First-principles data

We ran r2SCAN+rVV10 shifted to the HSE06 gap on orthorhombic La3BiTe6 [Cmc21, No. 36] and found that its refractive index at long wavelengths is 3.19, its electronic permittivity is 10.2, its refractive index at 589 nm is 3.79, its birefringence at long wavelengths is 0.316, its birefringence at 589 nm is 0.502 and its onset of direct absorption at 1 per μm is 1.51 eV.
When PdRuF6 [P-31c] is calculated with r2SCAN shifted to the HSE06 gap, the refractive index at long wavelengths is 2.05, the electronic permittivity is 4.19, the refractive index at 589 nm is 2.34, the birefringence at long wavelengths is 0.190, the birefringence at 589 nm is 0.420 and the onset of direct absorption at 1 per μm is 2.36 eV.
When Mg30CdZnO32 [P4/mmm] is calculated with r2SCAN shifted to the HSE06 gap, the refractive index at long wavelengths is 1.71, the electronic permittivity is 2.92, the refractive index at 589 nm is 1.73, the birefringence at long wavelengths is 0.000, the birefringence at 589 nm is 0.000 and the Abbe number is 62.
We ran r2SCAN+rVV10 shifted to the HSE06 gap on monoclinic Na2LiPaSe4 [P2/m, No. 10] and found that its refractive index at long wavelengths is 2.42, its electronic permittivity is 5.85, its refractive index at 589 nm is 2.68, its birefringence at long wavelengths is 0.271, its birefringence at 589 nm is 0.372 and its onset of direct absorption at 1 per μm is 2.44 eV.
When monoclinic BaAcGaS4 [P21/m, No. 11] is calculated with r2SCAN+rVV10 shifted to the HSE06 gap, the refractive index at long wavelengths is 2.28, the electronic permittivity is 5.21, the refractive index at 589 nm is 2.37, the birefringence at long wavelengths is 0.063, the birefringence at 589 nm is 0.065 and the Abbe number is 19.
We ran r2SCAN shifted to the HSE06 gap on orthorhombic Cs2AgZn(SCN)5 [Pmn21, No. 31] and found that its refractive index at long wavelengths is 1.84, its electronic permittivity is 3.37, its refractive index at 589 nm is 1.89, its birefringence at long wavelengths is 0.209, its birefringence at 589 nm is 0.230 and its Abbe number is 23.
We ran r2SCAN shifted to the HSE06 gap on tetragonal Y2GeWO8 [I-4, No. 82] and found that its refractive index at long wavelengths is 2.02, its electronic permittivity is 4.09, its refractive index at 589 nm is 2.06, its birefringence at long wavelengths is 0.077, its birefringence at 589 nm is 0.085 and its Abbe number is 37.
When triclinic C9H10N4O4 [P-1, No. 2] is calculated with r2SCAN+rVV10 shifted to the HSE06 gap, the refractive index at long wavelengths is 1.95, the electronic permittivity is 3.79, the refractive index at 589 nm is 2.16, the birefringence at long wavelengths is 0.826, the birefringence at 589 nm is 1.181 and the onset of direct absorption at 1 per μm is 2.66 eV.
When K4FeO4 [P-1] is calculated with r2SCAN+U shifted to the HSE06 gap, the refractive index at long wavelengths is 1.76, the electronic permittivity is 3.10, the refractive index at 589 nm is 1.85, the birefringence at long wavelengths is 0.150, the birefringence at 589 nm is 0.214 and the onset of direct absorption at 1 per μm is 2.62 eV.
When monoclinic Na2MoTe4O12 [C2/c, No. 15] is calculated with r2SCAN shifted to the HSE06 gap, the refractive index at long wavelengths is 2.11, the electronic permittivity is 4.45, the refractive index at 589 nm is 2.19, the birefringence at long wavelengths is 0.120, the birefringence at 589 nm is 0.143 and the Abbe number is 19.
When triclinic (O2)PbF5 [P-1, No. 2] is calculated with r2SCAN+rVV10 shifted to the HSE06 gap, the refractive index at long wavelengths is 1.72, the electronic permittivity is 2.97, the refractive index at 589 nm is 1.82, the birefringence at long wavelengths is 0.462, the birefringence at 589 nm is 0.614 and the Abbe number is 8.2.
We ran r2SCAN+rVV10 shifted to the HSE06 gap on trigonal LiPbNpCl6 [P-31c, No. 163] and found that its refractive index at long wavelengths is 1.83, its electronic permittivity is 3.35, its refractive index at 589 nm is 1.87, its birefringence at long wavelengths is 0.040, its birefringence at 589 nm is 0.047 and its Abbe number is 31.
We ran r2SCAN shifted to the HSE06 gap on rhombohedral Na4CeHo3S8 [R-3m, No. 166] and found that its refractive index at long wavelengths is 2.06, its electronic permittivity is 4.24, its refractive index at 589 nm is 2.11, its birefringence at long wavelengths is 0.098, its birefringence at 589 nm is 0.112 and its Abbe number is 25.
When Ba2Sc2O5 [Ima2] is calculated with r2SCAN shifted to the HSE06 gap, the refractive index at long wavelengths is 1.94, the electronic permittivity is 3.77, the refractive index at 589 nm is 1.98, the birefringence at long wavelengths is 0.021, the birefringence at 589 nm is 0.023 and the Abbe number is 34.
We ran r2SCAN shifted to the HSE06 gap on rhombohedral Rb4ZnF6 [R-3c, No. 167] and found that its refractive index at long wavelengths is 1.45, its electronic permittivity is 2.10, its refractive index at 589 nm is 1.46, its birefringence at long wavelengths is 0.003, its birefringence at 589 nm is 0.003 and its Abbe number is 97.
We ran r2SCAN shifted to the HSE06 gap on monoclinic SrHfF6 [P21/c, No. 14] and found that its refractive index at long wavelengths is 1.46, its electronic permittivity is 2.13, its refractive index at 589 nm is 1.47, its birefringence at long wavelengths is 0.005, its birefringence at 589 nm is 0.005 and its Abbe number is 95.
When LiTlNd2Mo4O16 [C2/c] is calculated with r2SCAN shifted to the HSE06 gap, the refractive index at long wavelengths is 2.12, the electronic permittivity is 4.51, the refractive index at 589 nm is 2.19, the birefringence at long wavelengths is 0.034, the birefringence at 589 nm is 0.039 and the Abbe number is 23.
When trigonal KRhTe2 [P-3m1, No. 164] is calculated with r2SCAN+rVV10 shifted to the HSE06 gap, the refractive index at long wavelengths is 3.47, the electronic permittivity is 12.0, the refractive index at 589 nm is 4.33, the birefringence at long wavelengths is 0.820, the birefringence at 589 nm is 2.007 and the onset of direct absorption at 1 per μm is 1.55 eV.
When cubic antiperovskite Ca3PN is calculated with r2SCAN shifted to the HSE06 gap, the refractive index at long wavelengths is 2.62, the electronic permittivity is 6.84, the refractive index at 589 nm is 2.93, the onset of direct absorption at 1 per μm is 1.66 eV, the calculated onset above band gap is 0.04 eV and the onset of direct absorption at 10 per μm is 2.69 eV.
When trigonal TlPbYCl6 [P-31c, No. 163] is calculated with r2SCAN shifted to the HSE06 gap + spin-orbit coupling, the refractive index at long wavelengths is 1.88, the electronic permittivity is 3.54, the refractive index at 589 nm is 1.94, the birefringence at long wavelengths is 0.055, the birefringence at 589 nm is 0.062 and the Abbe number is 21.
When TmCuS2 [Pnma] is calculated with r2SCAN shifted to the HSE06 gap, the refractive index at long wavelengths is 2.57, the electronic permittivity is 6.62, the refractive index at 589 nm is 2.76, the birefringence at long wavelengths is 0.118, the birefringence at 589 nm is 0.173 and the Abbe number is 9.7.
When RaErAgTe3 [Cmcm] is calculated with r2SCAN+rVV10 shifted to the HSE06 gap, the refractive index at long wavelengths is 2.78, the electronic permittivity is 7.72, the refractive index at 589 nm is 3.12, the birefringence at long wavelengths is 0.081, the birefringence at 589 nm is 0.055 and the onset of direct absorption at 1 per μm is 2.10 eV.
We ran r2SCAN shifted to the HSE06 gap on cubic Pb2GdAl3O8 [Pn-3m, No. 224] and found that its refractive index at long wavelengths is 1.91, its electronic permittivity is 3.64, its refractive index at 589 nm is 1.95, its Abbe number is 28, its onset of direct absorption at 1 per μm is 4.48 eV and its calculated onset above band gap is 0.42 eV.
When triclinic C13H13N5O6 [P-1, No. 2] is calculated with r2SCAN+rVV10 shifted to the HSE06 gap, the refractive index at long wavelengths is 1.83, the electronic permittivity is 3.34, the refractive index at 589 nm is 1.94, the birefringence at long wavelengths is 0.498, the birefringence at 589 nm is 0.690 and the onset of direct absorption at 1 per μm is 3.12 eV.